Computed values

rev-vdW-DF2 gives SiH8 (I-4m2) (at 2 GPa) a calculated minimum direct band gap of 6.772 eV.